wz-Al0.75Sc0.25N with a cation-site Ga concentration of 8.33%, biaxially strained (+1%) (0001) film, single Al32Sc12Ga4N48 SQS, coherent polarization reversal through the layered hexagonal phase
functional: r2SCAN+rVV10
volume per cation site (at the transition state): 20.47 Å³
c/a ratio (at the transition state): 1.370
calculated band gap (at the transition state): 2.12 eV

Zr(NEtMe)4 adsorbed on bare Ru(0001), coverage 0.63 per nm², intact
functional: r2SCAN+rVV10
net Bader charge on the adsorbate: 0.06 e
work function change on adsorption: -1.70 eV

organosilicate glass (SiCOH) in porous form (methyl:Si = 2:3, cell formula Si27C18O45H54), reaction Si-CH3 + HCl → Si-Cl + CH4 of one molecule with one Si-CH3 bond, at one 1.84 Å bond picked for a low transition state, with the attacked Si bonded to O at 1.61, O at 1.63, O at 1.63 and C at 1.84 Å, and the leaving C to 3 H and 1 Si at angles of 111°, 111° and 112° to the bond
functional: r2SCAN+rVV10
remark: barely checked against measurements; the glass is a bond-switching model; probably about 0.2 eV too low, to judge by coupled cluster on molecules
transition-state energy (relative to the free gas and the empty glass): 1.42 eV
activation barrier (from the molecule's lowest state beside the bond): 1.84 eV

bare (0001) surface of α-Al2O3, C atom (in CH3Zn; bonded to 3 H and Zn) of reacted ZnMe2 (split into CH3Zn (on O) and CH3 (on Al)), adsorbate coverage of 0.73 per nm²
functional: HSE06 ΔSCF on r2SCAN+rVV10 geometries
remark: not checked against measurements; other products may be lower
core-level C 1s binding-energy shift (relative to C bonded to 3 H and Zn in gaseous ZnMe2): -1.58 eV